First-principles data

Mg2SnZn3S3Se3 [P31m], (10-10) surface, 6.0 Å film / r2SCAN (remark: doubtful: it includes the strain energy of another functional's geometry) / E$_{surf}$: 0.39 J m-2
CoP [Pnma], (001) surface, 10.9 Å film / PBE (remark: doubtful: it includes the strain energy of another functional's geometry) / E$_{surf}$: 1.73 J m-2
Cu$_{3}$Co(110) surface [No. 47], 4.1 Å thick / EAM (force field) / E$_{surf}$: 1.61 J m-2
Nb2AsP [Imm2], (010) surface, 6.9 Å film / PET-MAD-S 1.6 (machine-learned potential) / E$_{surf}$: 2.49 J m-2
rutile TiO$_{2}$(110) surface, 6.6 Å thick / RPBE / E$_{surf}$: 0.19 J m-2 [measured: TiO2 (rutile, P42/mnm): mean surface energy 2.2 J/m² (surface enthalpy)]
Zr$_{3}$Te$_{2}$S(10$\bar{1}$0) surface [No. 155], 7.4 Å thick / SevenNet-l3i5 (machine-learned potential) / E$_{surf}$: 0.69 J m-2
sinoite (Si$_{2}$N$_{2}$O), (010) facet, 5.5 Å thick / PBEsol (remark: doubtful: it includes the strain energy of another functional's geometry) / E$_{surf}$: 2.18 J m-2
RuVO$_{4}$(010) surface [No. 65], 6.7 Å thick / PBE / E$_{surf}$: 0.44 J m-2
CuAl2-type CrSb$_{2}$(101) surface [No. 140], 6.5 Å thick / PBE / E$_{surf}$: 0.59 J m-2
marcasite LiO$_{2}$(001) surface, 3.9 Å thick / PBE / E$_{surf}$: 0.29 J m-2
SnPb$_{4}$S$_{5}$(11$\bar{2}$0) surface [No. 166], 4.2 Å thick / PET-OMat-S (machine-learned potential) / E$_{surf}$: 0.16 J m-2
GeTe(10$\bar{1}$0) surface [No. 194], 14.7 Å thick / PBE (remark: doubtful: it includes the strain energy of another functional's geometry) / E$_{surf}$: 0.24 J m-2
Si$_{2}$CGe(110) surface [No. 122], 3.5 Å thick / rev-vdW-DF2 (remark: doubtful: it includes the strain energy of another functional's geometry) / E$_{surf}$: 1.11 J m-2
BeCo [Pm-3m], (110) surface, 11.0 Å film / MACE-MPA-0 (machine-learned potential) / E$_{surf}$: 2.70 J m-2
cubic BP(110) surface, 9.5 Å thick / SCAN (remark: doubtful: it includes the strain energy of another functional's geometry) / E$_{surf}$: 2.20 J m-2
CoRe$_{3}$(10$\bar{1}$0) surface [No. 194], 4.6 Å thick / LDA / E$_{surf}$: 3.75 J m-2